{"compound": "Au3TaS4", "space_group": "P-43m, No. 215", "method": "r2SCAN meta-GGA", "C44 [GPa]": 13.47, "Poisson's ratio (Voigt–Reuss–Hill average)": 0.286, "longitudinal acoustic velocity (polycrystalline average) [km s⁻¹]": 2.941, "transverse sound velocity vt of the polycrystalline aggregate [km s⁻¹]": 1.609, "θD from the mean sound velocity [K]": 180.1}